- C (space group Fd-3m), Mg on C's site next to O on C's site, charge +2, spin 1, about C3v symmetry, nucleus: C with 4 C at 1.53 to 1.54 Å, 3.71 Å from the atom with the most spin, mean of 6 alike: HSE06 ¹³C isotropic hyperfine parameter a_iso 2.41 MHz, dipolar part of the ¹³C hyperfine interaction, (A∥ − A_iso)/2 0.83 MHz, Voronoi spin population of the atom 0.010 electrons, s contribution to the site's PAW-sphere spin magnetisation 0.001 electrons, PAW-sphere p spin population of the atom 0.007 electrons